Simulation summary

- 3C-SiC [F-43m], Ni on Si's site: r2SCAN with HSE06 band edges spectral width of the emission at T = 300 K (e⁻ capture, initial q = +1) 0.36 eV
- NbSeCl3 [P2/c], self-trapped hole: r2SCAN+rVV10 trapping energy 0.14 eV, level energy relative to the VBM (E − E_VBM) 0.55 eV, structural distortion energy ΔE_dist 0.41 eV, migration barrier 0.08 eV
- HgxGe1−xTe (x = 0.933) [F-43m, #216], random-alloy phase: r2SCAN+rVV10 avg. NN spacing (Hg–Te) 2.83 angstrom, avg. NN spacing (Ge–Te) 2.85 angstrom
- 9R perovskite BaSiO3, substitutional Co impurity at the Si site, Wyckoff site 6c, atomic coordinates 0, 0, 0.38: HSE trap level E_t − E_v (0/−1) 0.42 eV, trap depth E_c − E_t (0/−1) 4.89 eV, trap level E_t − E_v (−1/−2) 1.89 eV, trap depth E_c − E_t (−1/−2) 3.42 eV, trap level E_t − E_v (−2/−3) 4.77 eV, trap depth E_c − E_t (−2/−3) 0.54 eV